Calculated properties

Crystal & Symmetry & System & Method & Remark & Result \\
\hline
nickel & - & chromium–vacancy pair moving on the nickel sublattice, path: the lowest for long-range travel & RPBE & a rival form or path lies close; this method missed its lab check & lowest eigenvalue of the saddle-point elastic dipole tensor relative to the orientation-averaged ground state (positive for lattice expansion) -1.0 eV; intermediate principal value of the saddle-point elastic dipole tensor relative to the orientation-averaged ground state (positive = expansive) -0.2 eV; largest principal value of the saddle-point elastic dipole tensor relative to the orientationally averaged ground-state dipole tensor (positive for lattice expansion) 7.4 eV \\
aniline adsorbed on α-quartz SiO2(0001) with 9.7 F per nm² & - & undissociated, 0.70 molecules/nm² & RPBE-D3//r2SCAN+rVV10 & not checked against measurements & adsorption energy (negative if bound) -0.42 eV \\
hydroxyl-covered monoclinic ZrO₂(1̄11) with a bridging OH density of 4.5 × 10¹⁴ cm⁻² & - & surface Zr atom (bonded to 6 O, and to S of the adsorbate; 1.6 Å below the adsorbate-free surface's top heavy atom) beside intact adsorbed MeSH, adsorbed at a surface density of 0.75 × 10¹⁴ per cm² & HSE06 ΔSCF on r2SCAN+rVV10 geometries & its lab check passed, but had no case like this; at best metastable, as a reacted form is lower; less sure for a transition metal in a compound & XPS chemical shift of Zr 3d5/2 from the substrate component -0.29 eV \\
SiH₄_ads + Cl_ads → SiH₃_ads + HCl_ads on mixed Si/Ti-terminated C54-TiSi₂(131) (a < b < c) & - & - & rev-vdW-DF2 & this method missed its lab check; the path's real top is probably higher; probably too high; only an estimate, as no saddle converged; a reactant or product has no intact minimum & E_a relative to separately adsorbed reactants 1.86 eV \\
(CH₃)₂NNH₂/Ru(0001) precovered with p-cymene at a density of 0.6 nm⁻² & - & 1.59 nm² cell, cymene: p-cymene & rev-vdW-DF2 & - & shortest interfacial N–Ru bond, adsorbate N to surface Ru 2.19 Å; length of the C–N bond in the adsorbed state 1.48 Å; r(N–N) within the adsorbate 1.48 Å \\
diamond cubic Si & Fd-3m & Ge on Si's site next to S on Si's site, net spin 0 μB at charge +2 and 1 μB at charge +1 & HISS & this method missed its lab check & ε(2+/+) − E_v 0.67 eV; E_c − ε(2+/+) 0.75 eV \\
gas-phase protolysis Pt(MeCp)(CH3)(OH)2 + H2O → Pt(MeCp)(OH)3 + CH4 & - & - & transition-state theory with Eckart tunneling on r2SCAN-D4//ωB97X-D3(BJ) & the same calculation in ωB97M-V missed its lab check on rates & log10 of the high-pressure-limit rate constant (cm³ molecule⁻¹ s⁻¹) at 100 °C -37.6; log10 of the high-pressure-limit rate constant (cm³ molecule⁻¹ s⁻¹) at 200 °C -32.7; log10 of the high-pressure-limit rate constant (cm³ molecule⁻¹ s⁻¹) at 300 °C -29.5; log10 of the high-pressure-limit rate constant (cm³ molecule⁻¹ s⁻¹) at 400 °C -27.1 \\
InAlP2 & P-4m2 & Cr on Al's site & r²SCAN & - & Bader charge of the Cr atom in charge state +1 1.14 e; Bader charge of the Cr atom in charge state 0 1.13 e; Bader charge of the Cr atom in charge state -1 1.03 e; Bader charge of the Cr atom in charge state -2 0.84 e \\
amorphous Ga-Zn-O with Ga:Zn = 5:1 & - & Ga atom (bonded to 4 O; 2.84 Å from the defect) at an O vacancy holding one H (charge +1; as H on metal; the missing O was bonded to 2 Ga and 1 Zn; nearest metals Ga at 1.7 Å, Zn at 2.0 Å, Ga at 2.5 Å, Ga at 2.8 Å and Ga at 3.2 Å) & HSE06 on r2SCAN geometries & such values missed their lab check; a learned potential made the glass & nuclear quadrupole coupling constant C_Q of ⁷¹Ga 25.4 MHz \\
O vacancy with 2 H atoms added near the interface between orthorhombic HfO₂(100) and amorphous SiO₂ & - & in orthorhombic HfO₂, 0.3 Å from interface 1 & HISS & one site in one model; includes a wider rearrangement of the stack; the passivant doesn't stay bonded at the defect; its depth differs with its charge; not checked against measurements & binding energy (positive if bound) relative to 2 free H atoms (Fermi level at the VBM of orthorhombic HfO2) 12.15 eV; binding energy (positive if bound) relative to 2 free H atoms (Fermi level at mid-gap of orthorhombic HfO2) 5.24 eV \\
amorphous In-Zn-O with In:Zn = 1:5 & - & O atom (neighbours Zn at 1.88 Å (which has 4 O), Zn at 1.92 Å (4 O), In at 2.09 Å (5 O)), quenched structure 1, no defects, broadening of 1 eV, energy axis shifted so the ZnO peak matches experiment & r2SCAN with a full core hole & not checked against measurements; a learned potential made the glass & oxygen K-edge photoabsorption cross section at peak 1 of 5 0.85 Mb; X-ray absorption cross-section σ at the 2nd of 5 O K-edge peaks 0.71 Mb; absolute height of the 3rd of 5 oxygen K-edge absorption peaks 0.58 Mb; O K-edge XAS peak cross-section (peak 4 of 5) 0.42 Mb; O K-edge XAS peak cross-section (peak 5 of 5) 0.45 Mb \\
monoclinic hafnium(IV) oxide & - & Sr_Hf–Cuᵢ complex, defect charge of +1 & r²SCAN & - & O Bader charge (one atom, 3.0 Å from the defect center) -1.36 e; Bader charge of one O atom 3.1 Å from the defect center (lower value of the 2 types at that distance) -1.36 e; average Bader charge of 2 O atoms 3.1 Å from the defect center (higher-valued of 2 types at that distance) -1.17 e; Hf Bader charge (one atom, 3.2 Å from the defect center) 2.60 e; O Bader charge (one atom, 3.5 Å from the defect center) -1.34 e; O Bader charge (one atom, 3.8 Å from the defect center) -1.34 e \\
thermally activated ALD of Ir on iridium (111) with an Ir(hexafluoroacetylacetonato)(CO)₂ half-cycle followed by the CH₃CH(CH₃)OH half-cycle & - & doses: 10 Pa for 2 s then 100 Pa for 10 s, with 5 s purges, hfac: hexafluoroacetylacetonate & a mean-field microkinetic model on optB88-vdW//rev-vdW-DF2 (worse than guessing on published processes) & this model missed its lab check; the model has no sink for the precursor's carbon, so any that stays limits growth; no growth of Ir, with solid C favoured; that may be false, as this functional puts deposition too far uphill & net Ir atom uptake per ALD cycle at 100 °C 0.00 atoms/nm²; net Ir atom uptake per ALD cycle at 200 °C 0.00 atoms/nm²; net Ir atom uptake per ALD cycle at 300 °C 0.00 atoms/nm²; net Ir atom uptake per ALD cycle at 400 °C 0.00 atoms/nm² \\
the gas-phase dissociative ionization e⁻ + MoOCl(NEtMe) → MoO(NEtMe)⁺ + Cl + 2 e⁻ & - & - & CCSD(T)//ωB97X-D3(BJ) & not checked against measurements; some of this molecule's thresholds have a large triples correction; a ground state's spin is unsure & 0 K thermochemical threshold energy 11.57 eV \\
ordered Ga₀.₈₇₅Al₀.₁₂₅As & F4̄3m & Cu_Al, ordered phase of the alloy & r2SCAN with HSE06 band edges & spin-orbit coupling matters here, and is left out; less sure for a partly filled d or f shell; this method missed its lab check & ε(−/2−) − E_v 0.60 eV; E_c − ε(−/2−) 0.88 eV \\
vacancy-compensated Hf-doped Al₀.₇₅Sc₀.₂₅N in the layered hexagonal phase, kept flat, with 6.25% Hf and 2.08% vacancies per cation site & - & epitaxially strained to the (0001) plane of the wurtzite phase at +1% biaxial strain, single Al₃₂Sc₁₂Hf₃N₄₈ SQS & r2SCAN+rVV10 & the same calculation in HSE06 missed its lab check & calculated band gap (counting any defect levels) 1.96 eV \\